Calculated properties

crystal	symmetry	method	result
RbCdAs	P4/nmm	an optimally tuned hybrid (PBE-based)	optimally tuned short-range exact-exchange fraction 23.8 %; ⟨r²⟩ − ⟨r⟩² of the Wannier function used for tuning 3.98 Å²
Bi2Sr5Te2	R-3m	r²SCAN+rVV10	ρ 5.17 g/cm3; energy above the convex hull of competing phases 105 meV per atom; energy of cohesion 3.64 eV per atom
Ge3TiZr4	I4/mcm	DFT-r2SCAN	shear modulus G 71 GPa; modulus of elasticity in tension 180 GPa
ReSnTa2	P4/nmm	DFT-r2SCAN	formation energy from the elements -0.12 eV per atom
Ba3O4Pt	I4/mmm	DFT-r2SCAN	atomic volume 18.2 Å³ per atom
(101) GeLaPd2 surface	Pnma	DFT-r2SCAN	surface energy 1.06 J m-2
(10-12) Ba5Bi3 surface	P63/mcm	r²SCAN+rVV10	surface energy 0.56 J m-2
As16KSc20Te8	P-3m1	DFT-r2SCAN	shear modulus G 18 GPa; modulus of elasticity in tension 45 GPa